Computed values

crystal  space group  system  method  remark  result
RaGa₂Br₆  R3, no. 146  -  PET-MAD-S 1.6+D3(BJ) (machine-learned potential)  -  heat of formation -1.5 eV atom⁻¹
YRuSn3  I4mm  (100) surface, 4.7 Å film  r2SCAN meta-GGA  doubtful: the cells may differ in a second way, such as a distortion that only some of them made, so their differences needn't come from the stated change  electron work function 4.3 eV
MgAg2SiS4  I-42m  (100) surface, 13.7 Å film  r²SCAN+D3(BJ)  -  valence band maximum below the vacuum level 6.5 eV
BiAsS₃  Pnma, no. 62  -  DFT (PBEsol)  -  heat of formation -0.3 eV atom⁻¹
Mg4ZrNb3N8  R-3m  neutral N vacancy (next to 3 Mg, 2 Nb and 1 Zr), 32-atom cell  HSE06 hybrid DFT  -  density of states within about 0.4 eV of the Fermi energy 0.216 states/eV per atom
Ca₂RhF₈  C2/m, no. 12  -  DFT (PBEsol)  -  heat of formation -2.8 eV atom⁻¹
MgCd₆Se₃Te₄  R3m, no. 160  Bi substitutional on Cd (Bi_{Cd}) (site 5 of 6), 1 out of 18  DFT-LDA  doubtful  total magnetic moment per cell 0.334 μ_B; highest spin magnetic moment among all atomic sites 0.134 μ_B
KAuBr₆  P1̄, no. 2  Sr substitutional on K (Sr_{K}), 1 out of 4  r2SCAN meta-GGA  -  substitutional energy -2.0 eV
BaPdAgZn  R3m, no. 160  (112̄0) face, 4.5 Å thick film  r2SCAN meta-GGA  -  average nearest-neighbor distance 2.727 Å; separation of the film's two opposite outermost atomic planes 2.540 Å; minimum distance between any two atoms 2.455 Å
half-Heusler NiMnSb  F4̄3m, no. 216  (110) face, 4.1 Å thick film  MACE-MPA-0 (machine-learned potential)  -  surface energy γ 1.1 J m-2
Pb₂Sn₂S₃Se  R3̄m, no. 166  (101̄0) face, 4.8 Å thick film  r2SCAN meta-GGA  doubtful  computed bandgap 0.6 eV
K₂Na₂Ag₂SbBi  Pm, no. 6  -  HSE06 hybrid DFT  -  heat of formation -0.4 eV atom⁻¹
Rh2Cu2Zn3  R-3m  (0001) surface, 18.1 Å film  DFT (PBEsol)  -  electron work function 4.7 eV
Sn₃ZnO₄  Amm2, no. 38  Sb substitutional on Zn (Sb_{Zn}) (site 1 of 2), 1 out of 4  r²SCAN+D3(BJ)  doubtful  substitutional energy 0.7 eV
ZnSeF  C2, no. 5  (100) face, 13.6 Å thick film  r²SCAN+D3(BJ)-ATM  -  computed minimum direct band gap 1.604 eV
Ti  P6/mmm  Sr substituting for Ti (11-fold site), 1 in 36  HSE06 hybrid DFT  -  substitutional energy 4.0 eV
SrNi2F6  P-31m  Pt substituting for Ni, 1 in 6  LDA+U  -  total magnetic moment per cell 8 μ_B; highest spin magnetic moment among all atomic sites 1.764 μ_B
TiGaAl  I4₁/amd, no. 141  -  HSE06 hybrid DFT  -  density of states within about 0.4 eV of the Fermi energy 0.328 states/eV per atom
Rb₃LaCl₆  C2/m, no. 12  -  HSE06 hybrid DFT  -  heat of formation -2.3 eV atom⁻¹
Ba₂V₃O₉  P2₁, no. 4  -  r2SCAN meta-GGA  -  highest spin magnetic moment among all atomic sites 0.769 μ_B
In₂Al₈As₅Sb₅  P1, no. 1  Ge substitutional on In (Ge_{In}) (next to 3 As and 1 Sb), 1 out of 4  MS2  -  computed maximum gap around the Fermi energy 0.419 eV; computed gap between the highest occupied and lowest unoccupied levels 0.000 eV
ZrSn₃S₆Se₂  P3m1, no. 156  As substitutional on S (As_{S}) (site 4 of 6), 1 out of 18  DFT-LDA  doubtful: it includes the strain energy of another functional's geometry  substitutional energy 2.1 eV
NiAu4  I4/m  -  MACE-MPA-0 (machine-learned potential)  -  heat of formation 0.1 eV atom⁻¹
CaIr₂SiGe  P4/nmm, no. 129  (100) face, 8.3 Å thick film  r²SCAN+D3(BJ)-ATM  -  electron work function 4.2 eV
HfZr₃Al₂C₂  P3m1, no. 156  Ge substitutional on C (Ge_{C}) (next to 6 Zr), 1 out of 8  r2SCAN meta-GGA  -  a-axis lattice constant 3.355 Å; c-axis lattice parameter 14.55 Å; avg. dopant–NN distance (6 neighbors) 2.501 Å; relative change in mean atomic volume 3.179 %
GaAl₅As₂Sb₄  P3m1, no. 156  neutral vacant Ga site (Va_{Ga}), cell size N_atoms = 48  HSE06 hybrid DFT  doubtful  total magnetic moment per cell 0.500 μ_B; highest spin magnetic moment among all atomic sites 0.056 μ_B
Fe₅O₈  -  (110) film, film thickness ~10 Å  r2SCAN meta-GGA  -  magnetization M 1.2 μB/atom
CaY2Al9  R-3m  Lu substituting for Y, 1 in 8  r2SCAN meta-GGA  -  substitutional energy 0.2 eV
Cd₈MgSnS₂Te₄Se₄  P2/m, no. 10  -  DFT (PBEsol)  -  density of states within about 0.4 eV of the Fermi energy 0.134 states/eV per atom
TiAu₄  I4/m, no. 87  (101) face, 6.7 Å thick film  SOGGA  doubtful: it includes the strain energy of another functional's geometry  surface energy γ 1.9 J m-2
Cs₂HfBrI₅  I4mm, no. 107  neutral antisite I on the Hf sublattice (I_{Hf}), cell size N_atoms = 36  DFT (PBEsol)  -  average outward breathing displacement of the defect's nearest neighbours 0.195 Å; maximum displacement of a host atom from its unrelaxed position 0.435 Å
Nb₅S₂  I4/mmm, no. 139  -  DFT (PBEsol)  -  c33 161.8 GPa; c44 12.22 GPa; isotropic Poisson ratio (VRH) 0.366